r²SCAN+U, scaled to measurement gives MgAlO(PO4) (#14) an energy of Mn²⁺'s emission from r2SCAN+U of 1.81 eV.